Calculated properties

[PBE+D4] Ba2AuGaO4 (P4/mmm, tetragonal) (remark: doubtful: it includes the strain energy of another functional's geometry): formation energy = -1.67 eV per atom
[PBEsol+D3] LiBiO3 (R-3c, rhombohedral) (remark: doubtful: it includes the strain energy of another functional's geometry): formation energy = -1.33 eV per atom
[PBE+D3(BJ)] MoTaSe4 (P-6m2, hexagonal): formation energy = -0.74 eV per atom
[r²SCAN+D3(BJ)] W2SSe2Te (P3m1), P3m1 order with 10% unlike pairs: formation energy = -0.53 eV per atom
[LAK] full-Heusler TaFe2Al (Fm-3m): formation energy = -0.10 eV per atom
[PBE] PbB2CGe (Ima2, orthorhombic) (remark: doubtful: it includes the strain energy of another functional's geometry): formation energy = 0.64 eV per atom
[PBE] Mg2RuO4 (Cmce, orthorhombic) (remark: doubtful: it includes the strain energy of another functional's geometry): formation energy = -1.63 eV per atom
[SCAN] Zr4Ge3Sn (P3m1, trigonal) (remark: doubtful: it includes the strain energy of another functional's geometry): formation energy = -0.14 eV per atom
[PBE] Zr4Co4Sb3As (P-43m, cubic): formation energy = -0.77 eV per atom
[r2SCAN] LaTaO4 (Cmmm, orthorhombic): formation energy = -3.30 eV per atom
[PET-OMAD-S (machine-learned potential)] Ge9Si (I-4m2, tetragonal): formation energy = 0.00 eV per atom
[TPSS] Mn2YNbO6 (Cc, monoclinic) (remark: doubtful: it includes the strain energy of another functional's geometry): formation energy = -2.37 eV per atom
[MACE-MPA-0 (machine-learned potential)] SrPbRhO4 (I4mm, tetragonal): formation energy = -1.55 eV per atom
[LAK] HfRu2NbO8 (P2/m, monoclinic) (remark: doubtful: it includes the strain energy of another functional's geometry): formation energy = -2.37 eV per atom
[PBE] Fe3CdSn (R3m, rhombohedral): formation energy = 0.15 eV per atom
[PBEsol] WTiO4 (Cmmm, orthorhombic): formation energy = -2.49 eV per atom
[MACE-MPA-0 (machine-learned potential)] ScY3O6 (P-3m1): formation energy = -3.49 eV per atom
[PBEsol] In2PSb (P-4m2, tetragonal) (remark: doubtful: it includes the strain energy of another functional's geometry): formation energy = -0.08 eV per atom
[PET-OMat-S (machine-learned potential)] GaAl2Sb3 (P3m1, trigonal): formation energy = -0.14 eV per atom
[TPSS] β-Y2Si2O7 (C2/m) (remark: doubtful: it includes the strain energy of another functional's geometry): formation energy = -3.32 eV per atom
[rev-vdW-DF2] Al2Pb (I4/mmm, tetragonal) (remark: doubtful: it relaxed to a cell whose proportions differ from the given one's by over 8%): formation energy = 0.21 eV per atom
[MACE-MPA-0 (machine-learned potential)] Pb2O3 (Cmcm, orthorhombic) (remark: doubtful: it includes the strain energy of another functional's geometry): formation energy = -1.11 eV per atom; vs measured: Pb2O3 (P21/c): formation enthalpy = -491.7 kJ/mol (298 K)
[PBE] Nb3WO8 (C2/m, monoclinic) (remark: doubtful: it includes the strain energy of another functional's geometry): formation energy = -2.36 eV per atom
[r2SCAN] GeBiSbSe4 (I-4m2) (remark: doubtful: it includes the strain energy of another functional's geometry): formation energy = -0.17 eV per atom